{"compound": "aqueous [Sn(C6H4O2)(H2O)2]", "system": "seesaw, singlet, ligand bound by 2 phenolic O; ligand, in any protonation state: catecholate", "method": "B3LYP-D4/C-PCM with 12 explicit outer waters", "mean bond length from Sn to the ligand's phenolic O [Å]": 2.165, "mean bond length from Sn to water [Å]": 2.575, "number of hydrogen bonds donated to the outer waters": 4, "number of hydrogen bonds accepted from the outer waters": 5}